Computed values

indium zinc oxide (amorphous, 1 In per 2 Zn), Zn atom (bonded to 5 O; 3.55 Å from the defect) at an O vacancy holding one H (charge +1; as H on metal; the missing O was bonded to 2 In and 2 Zn; nearest metals Zn at 1.9 Å, In at 2.1 Å, In at 2.2 Å, Zn at 2.7 Å and Zn at 3.4 Å) by HSE06 on r2SCAN geometries (remark: such values missed their lab check; a learned potential made the glass; includes a lasting rearrangement of the glass) => ⁶⁷Zn quadrupolar coupling constant C_Q 27.6 MHz
reaction Ir(MeCp)(chd)* → Ir(cyclo[CH2CHCHCHCHCH])(MeCp)* + H* on Ir(211) precovered with 7.7 NH per nm², 1.82 nm² cell, chd: 1,3-cyclohexadiene by RPBE//rev-vdW-DF2 (remark: an adsorbate's ring lies on the surface, and has nearly left its metal; the barrier may be far too high, as the path may not begin at the reactant's lowest pose; the barrier may be too low, as DFT didn't follow the whole path; DFT didn't follow the whole path; the reactant is unbound in this method, so this means little) => transition-state energy relative to the adsorbed reactant 1.57 eV
sapphire (alumina), complex formed by Ga incorporated on the Al sublattice and an O-site vacancy, charge -2 by DFT (r2SCAN) (remark: such values missed their lab check) => initial-state O 1s BE shift vs. pristine bulk (one atom at 2.0 Å from the defect center, lower-valued of 2 distinct environments there) -1.05 eV, initial-state O 1s core-level binding energy shift relative to the pristine crystal for an atom 2.0 Å from the defect center (higher value of 2 inequivalent site types at that distance) -0.83 eV, ΔE_B(O 1s) w.r.t. perfect bulk (initial-state approx., 1 atom, 2.2 Å from defect center) -1.87 eV, ΔE_B(O 1s) w.r.t. perfect bulk (initial-state approx., 1 atom, 2.5 Å from defect center) -2.18 eV, ΔE_B(O 1s) w.r.t. perfect bulk (initial-state approx., 1 atom, 2.6 Å from defect center) -1.87 eV, initial-state O 1s BE shift vs. pristine bulk (one atom at 3.1 Å from the defect center, lower-valued of 2 distinct environments there) -1.13 eV
an As vacancy near the interface of pseudomorphic In0.5Al0.5As on In0.5Ga0.5As(001), 8.1 Å into the In0.5Al0.5As from interface 2, at a site bonded to 2 Al + 2 In by hybrid DFT (HSE06) (remark: one site in one model; one charge is only metastable; this method missed its lab check) => E_T,vert(+1→0) − E_V(In0.5Ga0.5As) 1.25 eV, ionic relaxation energy in charge state 0 after a vertical transition from charge state +1 0.41 eV, E_T,vert(0→+1) − E_V(In0.5Ga0.5As) 0.41 eV, ionic relaxation energy in charge state +1 after a vertical transition from charge state 0 0.43 eV, total mass-weighted displacement, +1/0 6.6 amu^½ Å
β-Si3N4(0001) with 6.0 NH2 and 6.0 NH per nm², band of the scissor of NH2 bonded to Si (mixed with the scissor of NH2 bonded to Hf; the lower in wavenumber of 2 such; one mode per cell) at the reacting site before the step N-HfCl(NH2)2* + NH3 → N-Hf(NH2)3* + HCl (earlier: HfCl4 binds at N-H and loses Cl as HCl, then NH3 replaces the grafted group's Cl with NH2, releasing HCl (twice)), 1.5 nm² cell by DFT-PBEsol (remark: not checked against measurements; rough, from few k-points) => in-plane infrared intensity I_x + I_y per cell 14 km/mol
gas-phase dissociative ionization e⁻ + La(OH)(OiPr)2 → La(OH)(OiPr) + OiPr⁺ (rearranged) + 2 e⁻ by r2SCAN-D4//ωB97X-D3(BJ) (remark: not checked against measurements) => thermodynamic threshold energy at 0 K 10.16 eV
an O vacancy with added N near the interface of amorphous Al2O3 on β-Ga2O3(-201), 1.1 Å into the amorphous Al2O3 from interface 1 by DFT (r2SCAN) (remark: one site in one model; a metastable level in HSE06; the glass itself may hold the carrier; the same calculation in HSE06 missed its lab check) => defect transition energy (+1/0) measured upward from the top of the β-Ga2O3 valence band 0.74 eV
hexagonal La2O3 in P-3m1, Zr on La's site next to interstitial H, charge 0, on the O site with 4 La at 2.37 to 2.45 Å, atom: Zr with 6 O at 2.10 to 2.20 Å, part of the defect by HSE06 ΔSCF on r2SCAN geometries (remark: such values missed their lab check, which had only other elements) => Zr 3d core-level shift with respect to Zr_La in the +1 charge state -0.17 eV
aminated m-HfO2(001) with 3.8 bridging NH2/nm² and 3.8 bridging OH/nm², C atom (bonded to H and 2 O) of intact adsorbed HCOOH, coverage 0.95 per nm² by r2SCAN ΔSCF on r2SCAN+rVV10 geometries (remark: its lab check passed, but had no case like this; the surface is metastable, as it has a lower form; at best metastable, as a reacted form is lower; less sure, as electrons probably drifted into a level that the hole pulls down) => BE(C 1s) relative to E_vac of the surface prior to adsorption (single-line experimental calibration) 294.02 eV
α-cristobalite SiO2(101) with 4.9 single silanols per nm², reaction O-BCl2* + H2 → O-BHCl* + HCl (co-reactant's ligand exchange; following O-H* + BCl3 → O-BCl2* + HCl; the grafted B is bonded to one O of the surface), 1.63 nm² cell by HSE06-D3(BJ)//r2SCAN+rVV10 => position of the reacted slab's lowest empty electronic state relative to E_vac after release of any product gas -1.43 eV
polar orthorhombic (Pca21) ZrO2 with Lu on 6.25% of the cation sites and compensating vacancies on 1.56% of the O sites, clamped to the polar phase's (001) plane at +2% biaxial strain, in its own lowest orientation, one quasi-random Zr30Lu2O63 cell by DFT (r2SCAN) (remark: not checked against measurements) => shortest pseudocubic lattice parameter 5.027 Å, length of the middle pseudocubic axis 5.184 Å, length of the longest pseudocubic cell edge 5.395 Å
an adlayer of CH3 on Rh(100), 1.16 nm² cell by rev-vdW-DF2 => work function at an adsorbate density of 0.9 nm⁻² 5.13 eV, Bader net charge per adsorbed species (mean) at 0.9/nm² -0.17 e, work function at an adsorbate density of 3.4 nm⁻² 4.58 eV, Bader net charge per adsorbed species (mean) at 3.4/nm² -0.19 e, work function at an adsorbate density of 5.2 nm⁻² 4.37 eV, Bader net charge per adsorbed species (mean) at 5.2/nm² -0.21 e
nickel disilicide in Fm-3m, In incorporated on the Si sublattice, rich limits set by the pure elements or spontaneous vacancies, ignoring other compounds by RPBE on r2SCAN geometries (remark: not checked against measurements) => In impurity formation energy in the Ni-rich limit, referenced to bulk In 0.49 eV, In impurity formation energy in the Si-rich limit, referenced to bulk In 0.96 eV
HfZrO4 in Pc, F on O's site next to Ti on Hf's site, polar orthorhombic phase, Hf and Zr in alternate (001) planes, charge +2, spin 1/2, on the O site with 1 Hf and 2 Zr at a mean 2.11 Å, about C1 symmetry, nucleus: Zr with 7 O at 2.02 to 2.36 Å, 2.36 Å from the atom with the most spin by r2SCAN on HSE06 geometries => Voronoi spin population of the atom -0.004 electrons
unsupported (001) nanosheet comprising 6 cationic layers of m-ZrO2 (P21/c), 2×1 cell, bare, doped with 1 Sr for Zr and 1 O vacancy per 54 Å² cell, dopants in the middle layers by LDA on r2SCAN+rVV10 geometries (remark: not checked against measurements; the doped film is only metastable) => energy to dissolve NaCl-structure SrO in the host and precipitate monoclinic ZrO2 0.792 eV per Sr, size of the change in the vacuum-level discontinuity caused by doping 0.55 eV
indium zinc oxide (amorphous, 5 In per 1 Zn), O atom (neighbours In at 2.10 Å (which has 5 O), In at 2.12 Å (5 O), In at 2.30 Å (6 O), In at 2.31 Å (5 O); 2.43 Å from the defect) at an O vacancy (charge 0; the missing O was bonded to 4 In; nearest metals In at 1.9 Å, In at 2.3 Å, In at 2.5 Å, In at 2.7 Å and Zn at 3.1 Å) by r2SCAN ΔSCF (remark: not checked against measurements; a learned potential made the glass; it may ionize in a larger cell) => O 1s core-level binding energy shift relative to the O average in the defect-free film 0.07 eV
Zr monomer at a close-packed step on Nb(110) by transition-state theory on r2SCAN+rVV10 with PBEsol's prefactor (remark: this method missed its lab check on barriers; the slab's magnetism may be an artefact; the prefactor is assumed, and may be tenfold off) => exchange rate per path for step descent at 25 °C 2500 s⁻¹, exchange rate per path for step descent at 100 °C 150000 s⁻¹, exchange rate per path for step descent at 250 °C 1.7e+07 s⁻¹, exchange rate per path for step descent at 400 °C 2.3e+08 s⁻¹
single Ru adatom on bare rutile TiO2(110), unreacted with the surface by DFT-PBEsol (remark: the same calculation in r2SCAN+rVV10 missed its lab check; the intact adatom is only metastable; depends on the slab's thickness) => adsorption energy relative to the isolated gas-phase atom (positive = exothermic) 3.53 eV
F-terminated Si0.5Ge0.5(100)-(2×1) with one F per dimer atom, etch step F2(g) → F (on a further Ge and a further Si) + F (on the site's neighbour Si), with the surface's Ge-Si parted (the first reaction of F2 near the Ge-Si dimer bond of (*Ge)(*Si)(*SiF)GeF), at a site with one Ge that starts bonded to F at 1.75, Si at 2.40, Si at 2.47 and Ge at 2.44 Å, 1.22 nm² cell by r2SCAN+rVV10 (remark: one random arrangement of the alloy; the saddle may be that of another motion; so low a frequency is only rough) => ν_imag(TS) (lower bound) 81 cm^-1
interstitial molybdenum within the layer of free-standing single-layer 2H-WS2 by rev-vdW-DF2 (remark: the same atoms are lower as another defect; not checked against measurements) => E_form (neutral, bcc Mo reference) 5.05 eV
4H-SiC in P63mc, Be on C's site, 4H polytype, charge +3, spin 1/2, on the quasi-cubic site of C, about C1 symmetry, nucleus: Si with 3 C at 1.84 to 1.93 Å and 1 Be at 2.37 Å, 3.15 Å from the atom with the most spin by hybrid DFT (HSE06) (remark: the isotropic part lacks core polarization) => smallest-magnitude principal value of the ²⁹Si hyperfine tensor -39.8 MHz, intermediate-magnitude principal value of the ²⁹Si hyperfine tensor -41.6 MHz, ²⁹Si HF tensor principal value A_ii (largest in magnitude) -61.8 MHz
Ru(EtCp)(dmpd) adsorbed on Ru(10-15) precovered with 5.9 O per nm², 1.69 nm² cell, dmpd: 2,4-dimethylpentadienyl by rev-vdW-DF2 (remark: the layer rearranges into a higher form than its reference, and a lower one may exist; the search may have missed a lower arrangement of the layer) => d_min(Ru_ads-Ru_surf) 2.48 Å, shortest C-Ru distance (adsorbate C, surface Ru) 2.12 Å, length of the longest C-C bond within the adsorbed species 1.54 Å, length of the longest Ru-C bond within the adsorbed species 2.41 Å, adsorbate Ru–H bond length 1.91 Å, adsorbate C–H bond length 1.15 Å
magnesium oxide, S incorporated on the O sublattice, charge +3, spin 1/2, about C1 symmetry, nucleus: O with 6 Mg at 2.12 to 2.28 Å, 2.51 Å from the atom with the most spin by hybrid DFT (HSE06) (remark: this charge is never the stable one) => ¹⁷O A-tensor eigenvalue of smallest magnitude 14.3 MHz, ¹⁷O principal hyperfine coupling constant (middle by magnitude) 15.0 MHz, ¹⁷O A-tensor eigenvalue of largest magnitude -161 MHz, core contribution to the ¹⁷O Fermi contact term 49.9 MHz
CH4 on hydroxylated m-ZrO2 (-111) with 2.3 on-top OH, 2.3 bridging OH and 2.3 co-adsorbed H2O molecules per nm², coverage 0.75 per nm², intact by rev-vdW-DF2//r2SCAN+rVV10 (remark: not checked against measurements) => adsorbate binding energy E_b (more negative = stronger binding) -0.18 eV